r²SCAN+rVV10 run on T-phase (P42/nmc) HfO2 (101) film with 6 layers of metal ions and vacuum on both sides, indexed on a 3.6 × 3.6 × 5.2 Å cell, bare, doped with 1 Nb for Hf and 1 N for O per 45 Å² cell, dopants in the second cation layer (remark: this method missed its lab check; the doped film is only metastable; the doped film is only metastable with the dopants in the middle) finished: segregation energy from the film's middle (negative if favorable) = -0.115 eV per Nb